Calculated properties

Q: What does DFT-LDA give for O6 Pb2 Sn1 Zr1 (P4/mmm)?
A: The electron band mass is 0.28 m0.

Task: estimate the BLYP result for Ca1 Cu1 Ni1 P2 (I-4m2).
Answer: calculated band gap 0.00 eV

Q: What does PET-OMat-S (machine-learned potential) give for B20 RhSi (P213)?
A: The bulk modulus B0 is 212 GPa.

Q: What does rev-vdW-DF2 give for Re1 Se4 W1 (P-6m2)?
A: The density of states N(E) averaged over approximately EF ± 0.2 eV is 0.583 states/eV per atom, the spin polarisation in the vicinity of the Fermi level is 12.46 % and the max. atomic spin moment ms is 0.348 μB.